- Rb2AgInCl6 double perovskite (Fm-3m), on the lattice of Cs2AgInCl6: DFT (PBEsol) (remark: without LO-TO splitting) ω_max(Γ) 277 cm-1